r2SCAN meta-GGA predicts that GeB2O4 [Pbcn, orthorhombic] has a ρ of 3.44 g/cm^3, an energy relative to the most stable decomposition products of 107 meV per atom and a cohesive energy of the solid of 6.05 eV/atom.
r2SCAN meta-GGA gives Ga3Cu3Ir7Hf7Li3Sb4 [R3, rhombohedral] a ρ of 12.94 g/cm^3 and a cohesive energy of the solid of 5.49 eV/atom.